Simulation summary

According to optB88-vdW, SnGeSeS (Pc) (remark: doubtful: it includes the strain energy of another functional's geometry) has an excess enthalpy over a mechanical mixture of P21/c SnGeS2 and P21/c SnGeSe2 of 7.987 meV atom⁻¹.